Computed values

r2SCAN run on LaSnSbO6 (space group P312) finished: net magnetic moment = 0.0 μB/atom
r2SCAN run on SnMg2O4 (space group Cmmm, No. 65) finished: computed band gap = 3.8 eV
r2SCAN run on Nb2Te (space group P4/nmm, No. 129) finished: resistivity at 300 K of a square wire 8 nm wide in r2SCAN = 164.2 μΩ cm
r2SCAN run on CsCl-type RhSm (remark: 4f moments left out) finished: net magnetic moment = 0.0 μB/atom
r2SCAN run on CuRbS4 (space group C2/c, No. 15) finished: net magnetic moment = 0.0 μB/atom
r²SCAN+rVV10 run on Al4BaO7 (space group P-31c, No. 163) finished: computed band gap = 5.2 eV
r²SCAN+rVV10 run on Cs2Ag3I7 (space group Pm) finished: volume = 40 Å³/atom
r²SCAN with spin-orbit coupling run on HgICl (space group Pmc21, No. 26) finished: spin splitting at the valence edge in r2SCAN = 97 meV, Rashba coefficient of the valence edge in r2SCAN = 0.67 eV Å, share of the valence edge's spins on one axis in r2SCAN = 90 %, overall share of the valence edge's spins on one axis in r2SCAN = 90 %, spin splitting at the conduction edge in r2SCAN = 27 meV
optB86b-vdW run on Bi2Ge2S5 (space group P-3m1, No. 164) finished: density = 5.72 g/cm³, energy above competing phases = 41 meV/atom
r2SCAN run on CdCN2 (space group R-3m, No. 166) finished: electronic permittivity = 4.16
r²SCAN+U run on TiFeO3 (space group Cc, No. 9) finished: net magnetic moment = 0.0 μB/atom
PBEsol, quasi-harmonic to first order run on Sc3B2N3 (space group Cmmm) finished: mean linear thermal expansion at 300 K by PBEsol = 7.4 10⁻⁶/K, mean linear thermal expansion from 300 to 1000 K by PBEsol = 9.2 10⁻⁶/K, mean Grüneisen parameter at 300 K by PBEsol = 1.59, thermal pressure coefficient at 300 K by PBEsol = 4.51 MPa/K
r²SCAN+rVV10 run on Bi5Hf3K (space group P63/mcm, No. 193) finished: volume = 26 Å³/atom
r2SCAN run on Au2ZnO4 (space group C2/c, No. 15) finished: shear modulus = 48 GPa
r2SCAN run on Fe3Ti (space group Fm-3m, No. 225) finished: volume = 12 Å³/atom
rev-vdW-DF2 run on IrBiTe (space group R3, No. 146) finished: volume = 24 Å³/atom
r2SCAN run on cubic TiSrO3 finished: computed Kane energy of the transition across the least direct gap = 1.00 eV
PBEsol, harmonic run on half-Heusler MgLiSb, element: Sb finished: lowest optical phonon at Γ (negative if imaginary) by PBEsol = 218 cm⁻¹, highest phonon at Γ without the LO shift by PBEsol = 277 cm⁻¹, lowest phonon among the waves that double the cell (negative if imaginary) by PBEsol = 55 cm⁻¹, most imaginary phonon (negative, or 0 if there is none) by PBEsol = 0 cm⁻¹, top of the phonon spectrum by PBEsol = 348 cm⁻¹, mean phonon frequency by PBEsol = 193 cm⁻¹
r2SCAN run on TlRbH2S2 (space group Pm, No. 6) finished: mean electron effective mass = 0.47 m_e
PBEsol run on InNb2NCl2 (space group P-3m1) finished: density = 5.47 g/cm³, states at Fermi level = 0.65 per eV per atom
r²SCAN, of the electrons alone, at long wavelengths run on β-AlLiSiO4 (space group P6422, No. 181) finished: birefringence = 0.007, refractive index = 1.517; vs experimental value: AlLiSiO4 (eucryptite): size of the birefringence 0.014 (at 589 nm); AlLiSiO4 (α-eucryptite): refractive index 1.572 (single crystal, at 589 nm, single value)
r2SCAN run on Sc2BeZn (space group Fm-3m) finished: net magnetic moment = 0.0 μB/atom
an optimally tuned hybrid (PBE-based, with a spin-orbit correction) run on TlBH4 (space group P4/nmm, No. 129) finished: computed excess of the least direct gap over the band gap, by the optimally tuned hybrid = 1.50 eV
r²SCAN+rVV10 run on Tl2SiF6 (space group P-3m1) finished: density = 6.89 g/cm³, cohesive energy = 4.55 eV/atom; vs experimental value: Tl2SiF6 (Fm-3m): density 5.72 g/cm³
r2SCAN run on Au3V8Li2H7 (space group I4mm, No. 107) finished: formation energy = -0.2 eV/atom
r2SCAN run on ThBe2H2 (space group P6/mmm) finished: density = 7.60 g/cm³, energy above competing phases = 105 meV/atom, cohesive energy = 3.93 eV/atom, states at Fermi level = 0.11 per eV per atom
r2SCAN run on Y3Ca2Ge3 (space group P63/mcm, No. 193) finished: Fermi velocity = 3.12 10⁵ m/s
r2SCAN run on OsFe2Ta3Sb3 (space group I-4m2, No. 119) finished: volume = 18 Å³/atom
derived from perturbation theory for the dielectric response (r²SCAN) run on zircon-type ScPO4 finished: largest principal refractive index = 1.97, largest principal Born charge of Sc = 4.11 e
r2SCAN run on Co3PrO6 (space group Cm, No. 8) (remark: 4f moments left out) finished: net magnetic moment = 0.0 μB/atom
PBEsol run on TaAlTe (space group P4/nmm, No. 129) finished: formation energy = -0.2 eV/atom
r2SCAN run on Hg2Ba3 (space group P4/mbm, No. 127) finished: net magnetic moment = 0.0 μB/atom